NaV3O6 (P63/m); r2SCAN; formation energy: -2.57 eV/atom
trigonal CsCr₃O₈ (P3̄m1); r2SCAN+U; largest atomic moment: 2.28 μB; magnetisation: 0.00 T; lead of parallel spins over the best other order: -11.2 meV per magnetic atom